DFT results

Formula & Symmetry & System & Theory & Remark & Result & experiment \\
\hline
ZnIn2TeSe3 & P2/m & - & a photodiode's simulation (drift-diffusion, with HSE06's gap and carriers and r2SCAN+rVV10's spectrum) & for evenly absorbed light, since the calculation absorbs none & photodiode 3 dB bandwidth 6.29 GHz; saturation current density J$_{sat}$ 1046.3 A/cm² & - \\
AsSeS & C2/m, #12 & - & r2SCAN+rVV10 & - & volume 22.6 Å3/atom & - \\
Al$_{2}$Te$_{3}$ (aluminum telluride) & Cc, #9 & - & r2SCAN+rVV10 & - & heat of formation -0.52 eV/atom & Al2Te3 (phase not stated): formation enthalpy -78 kcal/mol, or -0.676 eV/atom (298 K, combustion microbomb calorimetry) \\
IrVO$_{5}$ & C2/c, #15 & - & r2SCAN+U & - & shear modulus of elasticity 47 GPa; Young's modulus 114 GPa & - \\
SrZnOSe & P6$_{3}$mc, #186 & temperature: 600, bands: hse06, carriers: holes, doping: 19 & AMSET without the carriers' screening of phonons (r2SCAN's bands fitted to HSE06's, without spin-orbit coupling) & - & hole mobility at 600 K (AMSET) 5 cm2/V·s; μ$_{h}$ (AMSET, 600 K, second-best axis) 6 cm2/V·s; polar optical phonon (POP) fraction of intrinsic hole scattering at 600 K 96 %; 1/τ$_{POP}$ (holes, pure crystal, 600 K) 379.9 per ps; μ$_{h}$ (p = 10¹⁹ cm⁻³, 600 K, AMSET) 4 cm2/V·s; AMSET-predicted p-type electrical conductivity at a carrier density of 10¹⁹ cm⁻³ and T = 600 K 7 S/cm & - \\
CrPtAl & P6$_{3}$/mmc, #194 & - & r2SCAN+DMFT at 600 K with a fixed double counting, paramagnetic, with an assumed rate for phonons & - & electrical resistivity at 600 K from dynamical mean-field theory 107 μΩ-cm; DMFT Seebeck coefficient at 600 K 2.3 μV K⁻¹ & - \\
ZnAu2SnS4 & I-42m & - & r2SCAN & - & heat of formation -0.30 eV/atom & - \\
La$_{4}$ThSbTe$_{4}$(110) surface & I4/m, #87 & - & r2SCAN+rVV10 & - & specific surface energy 0.79 J/m2 & - \\
IrSbTe & P213 & - & strained cells' stresses (r2SCAN) & - & longitudinal elastic stiffness given to AMSET 252 GPa & - \\
In$_{2}$Te$_{2}$Se & Cc, #9 & - & r2SCAN+rVV10 & - & volume 33.9 Å3/atom & - \\
Ru$_{3}$Al$_{2}$B$_{2}$ & Cmmm, #65 & - & r2SCAN with the coupling to phonons & - & Sommerfeld coefficient γ (r2SCAN, SOC-corrected where applicable) 11.69 mJ/(mol K²) & - \\
BaAg$_{2}$SnSe$_{4}$ & Ama2, #40 & - & Boltzmann equation in r2SCAN & - & mode-averaged phonon linewidth normalized by frequency at 300 K with the r2SCAN meta-GGA 15.2 % & - \\